Computed values

| crystal | space group | system | method | remark | result |
|---|---|---|---|---|---|
| YAu3 | Pmmn | (001) surface, 5.1 Å film | DFT-PBEsol | - | surface energy σ 0.98 J/m^2 |
| TiCdTlCsO<sub>4</sub> | I-4 | - | DFT-PBEsol | - | onset of the high-absorption region (α ≥ 10/μm) 3.125 eV; reflectance R at λ = 589 nm 16.49 %; index of refraction at 589 nm 2.368; k (589 nm) 0.000; index of refraction at 193 nm 2.044; k (193 nm) 1.365 |
| Fe-Zn compound Fe<sub>8</sub>Zn | I4/mmm | (100)-oriented surface, 8.4 Å film | r2SCAN+rVV10 | doubtful: it includes the strain energy of another functional's geometry | surface energy σ 2.81 J/m^2 |
| Ta-Nb-W compound TaNb<sub>4</sub>W<sub>5</sub> | P4/mmm | - | r2SCAN+rVV10 | - | average DOS within approximately ±0.4 eV of the Fermi level 0.707 states/eV per atom |
| BeP<sub>2</sub> (beryllium diphosphide) | P2<sub>1</sub>/c | (001)-oriented surface, 10.3 Å film | DFT-r2SCAN | - | conduction band minimum below the vacuum level 4.97 eV |
| Cr<sub>2</sub>Ti<sub>2</sub>CN<sub>3</sub> | R-3m | (11-20)-oriented surface, 4.4 Å film | PBEsol+DMFT | - | calculated band-gap energy 0.00 eV |
| yttrium zirconium antimonide (Y<sub>5</sub>ZrSb<sub>6</sub>) | C2/m | neutral V<sub>Sb</sub> center (site 2 of 2), 36-atom cell, from the pure elements | DFT-PBEsol | - | formation energy 3.27 eV |
| NbAu | Cmme | - | DFT-PBEsol | - | average DOS within approximately ±0.2 eV of the Fermi level 0.623 states/eV per atom; average v<sub>F</sub> 5.294 10⁵ m/s; Hill-averaged shear modulus G<sub>H</sub> 36.10 GPa; modulus of elasticity (Hill average) 101.7 GPa; ν<sub>H</sub> 0.408; longitudinal sound speed in the polycrystalline material 4.076 km/s |
| strontium zinc arsenide (Sr<sub>2</sub>Zn<sub>2</sub>As<sub>3</sub>) | C2/m | Al<sub>Zn</sub> center (site 1 of 2), 1 in 12 | N12 | doubtful: it includes the strain energy of another functional's geometry | substitution energy E<sub>sub</sub> 0.15 eV |
| magnesium mercury telluride (MgHgTe<sub>2</sub>) | P-4m2 | neutral V<sub>Hg</sub> center, 32-atom cell, from the pure elements | PBEsol+D3 | doubtful | formation energy 1.71 eV |
| W-Co-Ni compound WCo<sub>3</sub>Ni<sub>4</sub> | I4/mmm | Pd<sub>Co</sub> center (next to 4 Co and 8 Ni), 1 in 12 | r2SCAN+rVV10 | - | average DOS within approximately ±0.4 eV of the Fermi level 0.821 states/eV per atom; spin polarization around the Fermi energy -39.81 %; total magnetic moment per cell 24.69 μ_B; largest on-site spin moment 2.122 μ_B |
| Rb<sub>2</sub>GeBr<sub>2</sub>I<sub>2</sub> | I4/mmm | (001)-oriented surface, 9.1 Å film | TM | doubtful: it includes the strain energy of another functional's geometry | surface energy σ 0.09 J/m^2 |
| Sc4In2AlN7 | Cm | neutral In vacancy (site 2 of 2), 42-atom cell, from the pure elements | optPBE-vdW | doubtful: it includes the strain energy of another functional's geometry | formation energy 4.06 eV |
| Ca-Y-Pd-Al compound CaYPd<sub>4</sub>Al<sub>2</sub> | P-6m2 | - | SevenNet-0 (machine-learned potential) | without LO-TO splitting | maximum zone-center phonon frequency (no LO-TO splitting) 255 1/cm |
| Cs4Cu3AgO4 | Fmm2 | - | DFT-r2SCAN | - | mean atomic volume 25.1 Å³/atom |
| barium silver arsenide (Ba<sub>8</sub>AgAs<sub>5</sub>) | I-4 | - | DFT-PBEsol | - | Hill-averaged shear modulus G<sub>H</sub> 17.93 GPa; modulus of elasticity (Hill average) 44.92 GPa; elastic stiffness c11 63.30 GPa; elastic stiffness c12 12.81 GPa |